Calculated properties

a-HfO2 with 6.7 F/nm², ligand transfer F* + Hhfac → hfac* + HF, which hands hfac to a top Hf atom (originally bonded to 5 F and 1 O), 1.19 nm² cell by HSE06-D3(BJ)//r2SCAN+rVV10 (remark: not checked against measurements; one patch of a glass that a learned potential made; the surface is metastable, as it has a lower form) -> energy of the most strongly bound state found (relative to the separated reactants) -1.56 eV, reaction energy (from the most strongly bound state found to the separated products) 1.10 eV
surface-fluorinated β-Ga2O3(010), 11.6 F nm⁻², ligand transfer F* + Hhfac → hfac* + HF, which hands hfac to a top Ga atom (originally bonded to 3 F and 2 O), 1.37 nm² cell by RPBE//r2SCAN+rVV10 (remark: not checked against measurements; the surface is metastable, as it has a lower form) -> energy of the most strongly bound state found (relative to the separated reactants) -0.23 eV, reaction energy (from the most strongly bound state found to the separated products) 0.40 eV
(11-20) face of alpha-AlF3, ligand transfer F* + SiCl4 → Cl* + SiFCl3, which hands Cl to a top Al atom (originally bonded to 5 F), 1.39 nm² cell by r2SCAN+rVV10 (remark: not checked against measurements) -> energy of the most strongly bound state found (relative to the separated reactants) -1.24 eV, reaction energy (from the most strongly bound state found to the separated products) 0.97 eV